DFT results

At the SCAN+rVV10 level, an ultrathin sheet of TeSe2 (C2, no. 5) (3-layer-thick film) shows an E_vac − E_CBM of 4.06 eV.